DFT results

Q: What does r²SCAN+rVV10 give for AgMnVSe4 (Imma)?
A: The theoretical density is 5.81 g/cc, the energy relative to competing phases is 15 meV atom⁻¹, the energy of cohesion is 3.87 eV atom⁻¹ and the D(EF) is 0.32 per eV per atom.

Task: estimate the r²SCAN result for La2ScNiPt2C4 (P2_1/c).
Answer: theoretical density 8.55 g/cc, energy relative to competing phases 94 meV atom⁻¹, energy of cohesion 6.41 eV atom⁻¹ and D(EF) 0.27 per eV per atom

Q: What does r²SCAN give for C-type GaP3O9 (Cc)?
A: The theoretical density is 3.31 g/cc, the energy relative to competing phases is -79 meV atom⁻¹ and the energy of cohesion is 5.25 eV atom⁻¹.

Q: What does r²SCAN give for FeNiSi (Pnma)?
A: The theoretical density is 7.10 g/cc, the energy relative to competing phases is 113 meV atom⁻¹, the energy of cohesion is 4.94 eV atom⁻¹ and the D(EF) is 0.49 per eV per atom.

Q: What does r²SCAN give for In2NbO3 (P1)?
A: The theoretical density is 6.38 g/cc, the energy relative to competing phases is 26 meV atom⁻¹, the energy of cohesion is 5.23 eV atom⁻¹ and the D(EF) is 0.15 per eV per atom.

Task: estimate the r²SCAN result for LaPd6Si3 (Cmcm).
Answer: theoretical density 8.74 g/cc, energy relative to competing phases 60 meV atom⁻¹, energy of cohesion 5.01 eV atom⁻¹ and D(EF) 0.50 per eV per atom

Q: What does r²SCAN give for RbLuSb2O7 (Ima2)?
A: The theoretical density is 6.96 g/cc and the energy of cohesion is 4.89 eV atom⁻¹.

Task: estimate the r²SCAN result for Hf2Zr2Mo3Mn5 (P-6m2).
Answer: theoretical density 8.98 g/cc, energy relative to competing phases 21 meV atom⁻¹, energy of cohesion 4.91 eV atom⁻¹ and D(EF) 0.83 per eV per atom

Q: What does r²SCAN give for CaZn11 (Pm-3m)?
A: The theoretical density is 6.64 g/cc, the energy relative to competing phases is 39 meV atom⁻¹, the energy of cohesion is 1.68 eV atom⁻¹ and the D(EF) is 0.29 per eV per atom.

Q: What does r²SCAN give for Pt2InGe (Pmn2_1)?
A: The theoretical density is 13.50 g/cc, the energy relative to competing phases is 50 meV atom⁻¹, the energy of cohesion is 4.94 eV atom⁻¹ and the D(EF) is 0.29 per eV per atom.

Q: What does r²SCAN give for Co3Pt4Sb (I4/mmm)?
A: The theoretical density is 15.33 g/cc, the energy relative to competing phases is 111 meV atom⁻¹, the energy of cohesion is 5.03 eV atom⁻¹ and the D(EF) is 0.53 per eV per atom.

Task: estimate the r²SCAN result for Mn4Al11 (P-1).
Answer: theoretical density 4.02 g/cc, energy relative to competing phases 9 meV atom⁻¹, energy of cohesion 3.72 eV atom⁻¹ and D(EF) 0.30 per eV per atom

Q: What does r²SCAN+rVV10 give for SnIr2O6 (P-31m)?
A: The theoretical density is 9.97 g/cc, the energy relative to competing phases is 194 meV atom⁻¹, the energy of cohesion is 5.09 eV atom⁻¹ and the D(EF) is 0.21 per eV per atom.

Task: estimate the r²SCAN+rVV10 result for Y2SnSe4 (Pmm2).
Answer: theoretical density 5.05 g/cc, energy relative to competing phases 79 meV atom⁻¹ and energy of cohesion 4.90 eV atom⁻¹

Task: estimate the r²SCAN+rVV10 result for AuScTe3 (Pnma).
Answer: theoretical density 7.08 g/cc, energy relative to competing phases 129 meV atom⁻¹, energy of cohesion 3.74 eV atom⁻¹ and D(EF) 0.19 per eV per atom

Q: What does r²SCAN give for Ge3MoN3 (P-3m1)?
A: The theoretical density is 6.35 g/cc, the energy relative to competing phases is 79 meV atom⁻¹, the energy of cohesion is 4.70 eV atom⁻¹ and the D(EF) is 0.09 per eV per atom.